monoclinic hafnium oxide, Hfᵢ, N↑ − N↓ equivalent to 0 μB at q = 0 and 1 μB at q = -1 / DD-r²SCAN (remark: a lower electronic state was found; such values missed their lab check) / E_opt (vertical), electron photoionization to the conduction band from charge -1: 1.63 eV